Simulation summary

clean (110) facet of W, reaction Mo(MeCp)(CO)2(NO) → O* + C8H7MoNO2* (Mo(MeCp)(CO)2(NO) = dicarbonyl(methylcyclopentadienyl)(nitrosyl)molybdenum) at a full inhibitor layer of acetylacetone (enol) (bound by Hacac → C5H7O2* + ½ H2; 2.7 per nm²), less one molecule per cell,, 1.48 nm² supercell
functional: optB88-vdW//r²SCAN+rVV10
remark: not checked against measurements
reaction energy from the separated reactants to the adsorbed products: -8.62 eV

decomposition of surface-bound MoO₂Cl to surface-bound MoO₂ and chlorine adatom on Mo(110)
functional: rev-vdW-DF2
remark: this method puts whole depositions too far uphill
ΔE of reaction with adsorbates at infinite separation: -0.50 eV